La8Pt2Se2TeS3 (C2/m, monoclinic) by PBEsol → density of states within about 0.4 eV of the Fermi level 0.657 states/eV per atom, energy of mixing from La4PtSeS2 and La4PtSeTe2 in the Imma structure 15.24 meV/atom
Ni4Ag3In3 (P-3m1, trigonal), Pb-on-In substitution (11-fold site), substituted fraction x = 1/9 by SCAN+rVV10 → density of states within about 0.4 eV of the Fermi level 0.564 states/eV per atom